Computed values

According to r2SCAN meta-GGA, Na2FeSe2 [Ibam] has a highest spin moment in any atom-centred sphere of 3.33 μB.

At the r²SCAN+rVV10 level, Rb2KUS4 [P2/m] shows a highest spin moment in any atom-centred sphere of 1.18 μB.

According to r2SCAN meta-GGA, TiNbMnFe [P4mm] has a highest spin moment in any atom-centred sphere of 1.24 μB.

According to r²SCAN+U+rVV10, ordered Rb0.5Na0.5FeI4 [P-3] has a highest spin moment in any atom-centred sphere of 3.83 μB.

At the r2SCAN meta-GGA level, Mg2Co2Sn [P4/mbm] shows a highest spin moment in any atom-centred sphere of 1.51 μB and a ΔE (lowest non-altermagnetic order minus lowest altermagnetic order) of -58 meV per magnetic atom.

According to r²SCAN+rVV10, Cs2OsOCl5 [I4mm] has a highest spin moment in any atom-centred sphere of 1.00 μB.

According to r2SCAN meta-GGA, V2Pd8Sn [C2/m] has a highest spin moment in any atom-centred sphere of 1.75 μB.

According to r2SCAN meta-GGA, La2FeNiSi4 [Amm2] has a highest spin moment in any atom-centred sphere of 2.08 μB.